First-principles data

Within GGA-PBEsol, monoclinic VMoPd10 intermetallic [C2/m, #12] is found to have a magnetization M of 0.05 μ_B/atom.
orthorhombic TbRu2CP [Cmcm, #63] was studied in OFR2, where its magnetization M equals 1.19 μ_B/atom.
tetragonal MnGaSn intermetallic [I4/mmm, #139] (in the ferromagnetic phase) was studied in optB86b-vdW, where its magnetization M equals 0.72 μ_B/atom.
cubic MnFe15 intermetallic [Pm-3m, #221] was studied in PBEsol+SOC, where its magnetization M equals 2.21 μ_B/atom.